compound; space group; case; method; remark; result
As-doped ZnSe (F-43m, 6.25% of Se sites substituted, 1.4×10²¹ cm⁻³); -; periodic array of neutral dopants, at the undoped r2SCAN lattice, no spin-orbit coupling; HSE06 on r2SCAN geometries; this method missed its lab check; "computed ΔEg (undoped host, same hole density, jellium background) 0.000 eV; upward shift of the absorption onset energy (pristine host, same hole density, uniform neutralising background) 0.448 eV; optical effective mass for the same hole doping modelled by a uniform neutralising background instead of dopants 0.691 m₀; unscreened plasma energy of the undoped host at the same hole concentration with a jellium background 1.66 eV"
beta-Ga₂O₃; C2/m; Mg_Ga–S_O center, charge +3, at a 6-fold site of Ga and a 3-fold site of O, C1 symmetry, local vibrational mode: the 2nd highest of 2, mainly a stretch of O-S; PBEsol at r2SCAN's lattice; "its lab check passed, but had no case like this; may lie within the host's longitudinal optical band"; harmonic frequency 821 cm^-1
Be; P6₃/mmc; in tension along [0001], other stresses relaxed; r2SCAN; -; "lateral strain ε_lat normal to the plane containing the load axis and [21̄1̄0] at 15% longitudinal tensile strain -1.2 %; lateral strain ε_lat normal to the plane containing the load axis and [21̄1̄0] at 17.5% longitudinal tensile strain -1.6 %; lateral strain ε_lat normal to the plane containing the load axis and [21̄1̄0] at 20% longitudinal tensile strain -1.9 %; lateral strain ε_lat normal to the plane containing the load axis and [21̄1̄0] at 22.5% longitudinal tensile strain -2.1 %; lateral strain ε_lat normal to the plane containing the load axis and [21̄1̄0] at 25% longitudinal tensile strain -2.3 %"
Hf on Si's site near the interface of HfO2 on Si(001); -; 2.7 Å into the Si from interface 2, the lower (001) face of Si against HfO2, at a site bonded to 4 Si, Fermi level at the VBM of Si, against hcp Hf and Si; HISS; "one site in one model; a hybrid's energy for a metal is a doubtful reference; not checked against measurements"; E_f (q = -1) 3.70 eV
4H-SiC; P6₃mc; Al_Si–Cᵢ center, 4H polytype, charge -1, on the Si site with 4 C at 1.88 to 1.89 Å and the C site with 4 Si at 1.88 to 1.90 Å, atom: Al with 5 C at 1.95 to 2.12 Å, part of the defect; r2SCAN ΔSCF; such values missed their lab check, which had only other elements; "Al 2p core-level shift with respect to Al_Si in the -1 charge state 0.65 eV; Al 2p initial-state CLS vs. Al_Si (q = -1) 0.66 eV; final-state relaxation contribution to the Al 2p BE shift (reference: Al on the Si sublattice at charge -1) -0.01 eV"
t-phase HfO₂ (space group P42/nmc) with 6.25 cation% La and 6.25 cation% V; -; stress-free, one quasi-random Hf28La2V2O64 cell; PBEsol; "the same calculation in r2SCAN+rVV10 missed its lab check; the tetragonal cell is distorted, and is tetragonal only on average; the cell is held, and may deform if free; linear only in small fields"; "⟨ε^S⟩, static relative permittivity 38.8; lowest principal static dielectric constant at constant strain 25.4; second-largest principal static permittivity at constant strain 41.8; maximum principal value of the clamped static dielectric tensor (constant strain) 49.3"
otherwise H-covered Si(110); -; reaction GeH4(g) → GeH3* + H* (dissociative adsorption) at two top atoms that face each other across a trough (bare Si and bare Si), 1.25 nm² cell; transition-state theory on r2SCAN+rVV10; "this method missed its lab check on barriers; a barrierless path may exist; the saddle may be that of another motion"; "log10 of the number of barrier crossings per second per free site from the gas at 1 Torr, 400 °C 2.7; log10 of the number of barrier crossings per second per free site from the gas at 1 Torr, 600 °C 2.8; log10 of the number of barrier crossings per second per free site from the gas at 1 Torr, 800 °C 2.8; log10 of the number of barrier crossings per second per free site from the gas at 1 Torr, 1000 °C 2.9"
thermal atomic layer deposition of NiAl on the Al-terminated NiAl(100) surface from Ni(CH2CHCH2)Cp, followed by Al(CH₃)₃ and then H₂; -; doses: 10 Pa for 2 s then 100 Pa for 10 s then 100 Pa for 10 s, with 5 s purges; a mean-field microkinetic model on RPBE//rev-vdW-DF2 (worse than guessing on published processes); "this model missed its lab check; growth from the precursor alone may be false; the precursor already loosens a ligand as it lands; the model has no sink for the precursor's carbon, so any that stays limits growth; saturation is unsure, as dense layers rebuild the surface; growth, off the film's composition, with solid C favoured; the co-reactant alone keeps depositing its own metal"; "net growth per cycle (GPC) of Al at 400 °C 9.1 atoms/nm²; net growth per cycle (GPC) of Ni at 400 °C 1.4 atoms/nm²"
ordered Hf₀.₅Zr₀.₅O₂; Pc; Sr_Hf–Hᵢ center, polar orthorhombic phase, Hf and Zr in alternate (001) planes, charge 0, spin 1/2, about C1 symmetry, nucleus: Zr with 7 O at 2.02 to 2.31 Å, 2.1 Å from the atom with the most spin; DD-PBE0 on HSE06 geometries; this charge is never the stable one; "⁹¹Zr quadrupole coupling constant CQ -20.1 MHz; integrated spin magnetization in the atom's Voronoi volume -0.012 electrons"
(111) surface of TiN with a full NH overlayer where the next nitrogen layer would lie; -; Al atom (bonded to 3 C, and to N of the surface) of intact adsorbed AlMe3, coverage 1.08 per nm²; PBEsol ΔSCF on r2SCAN+rVV10 geometries; "its lab check passed, but had no case like this; an idealized termination; its calibration, in a metal, may not carry over; the hole is probably overscreened in this small cell"; BE(Al 2p3/2) relative to the Fermi edge with single-line experimental calibration 72.54 eV
α-Al₂O₃; -; Cuᵢ, net spin 0 μB at charge +1 and 1 μB at charge 0; r2SCAN; "one charge is never the lowest (negative U); from an extrapolated curve; such values missed their lab check"; "Franck–Condon shift dFC in charge state 0, from the geometry of charge state +1 1.77 eV; Huang–Rhys factor for lattice relaxation after the charge-state change +1 → 0, evaluated in charge state 0 57"
GaN; P63mc; recoiling Ga atom, wurtzite structure, bonded to 4 N, 192-atom cell at 0 K, kicked about 3° off [11-20], 33° from pointing at a bonded neighbour, on a line that passes 0.2 Å from the Ga atom 3.2 Å ahead, one trajectory after a recoil of 74 eV; PBEsol on r2SCAN geometries; not checked against measurements; total formation energy of the relaxed residual defects 7.40 eV